DFT results

## bare TiN(100) surface, reaction Ru(tmm)(CO)3 → Ru(tmm)(CO)2* + CO* (Ru(tmm)(CO)3 = tricarbonyl(trimethylenemethane)ruthenium) at a full inhibitor layer of bis(dimethylamino)dimethylsilane (bound by SiMe2(NMe2)2 → SiC4H12N* + C2H6N*; 1.1 per nm²), 1.78 nm² cell
r2SCAN+rVV10 results
remark: not checked against measurements
reaction energy (from the separated reactants to the adsorbed products): 0.27 eV